DFT results

Task: estimate the HSE06 on r2SCAN+rVV10 geometries result for a freestanding (101)-oriented Hf0.5Zr0.5O2 thin film 5 cation layers thick, cut from the ferroelectric orthorhombic Pca2_1 phase (polarization along the c axis, alternating Hf/Zr layers, bare surfaces) (remark: not checked against measurements; it may have no barrier to the lower form; only metastable; the k-mesh can miss a band edge).
Answer: ionization potential of the positively poled surface 6.26 eV, ionization potential (IP) of the negative polar face 7.35 eV, electron affinity of the positive polar surface 1.53 eV, electron affinity of the negative polar surface 2.62 eV and calculated energy gap (counting any surface states) 4.73 eV

Q: What does r2SCAN+rVV10 give for a free-standing (101) slab of tetragonal (P42/nmc) ZrO2 with 6 cation layers (bare surfaces, 1 × 2 lateral supercell, indices for lattice parameters 3.6, 3.6 and 5.2 Å) (remark: the same calculation in HSE06 missed its lab check; the k-mesh can miss a band edge)?
A: The ionisation energy from the bulk band edge (mean of both faces) is 7.53 eV.